{"compound": "clean Cu(111) surface", "system": "TiI4 adsorbed on a full inhibitor layer of butanethiol (bound by BuSH → C4H9S* + ½ H2; 6.1 per nm²), cell footprint 1.48 nm²", "method": "r2SCAN+rVV10", "nearest-neighbor distance from the molecule's I to inhibitor H [Å]": 3.27, "z(Ti, precursor) − z(top heavy atom, undisturbed layer) [Å]": 4.2, "net molecular charge in the adsorbed state (Bader partitioning) [e]": -0.28}